DFT results

Q: What does DFT (r2SCAN) give for the (100) surface of Mg3Pb4Se7 in C2/m (8.3 Å film)?
A: The specific surface energy is 0.35 J/m2.